Simulation summary

1. Ru (10-13) GB with C_i (site 1) + S_Ru (loose site): r2SCAN (VASP, on a learned potential's structure, grain ang: 15, mesh ang: 45, relaxed ang: 10) segregation energy per defect -1.14 eV
2. oxygen on W(110), after 4.6 L of O2 at 300 K: kinetic Monte Carlo on BEEF-vdW (VASP, hop ceiling: 0.2, runs: 64) oxygen coverage 0.63 ML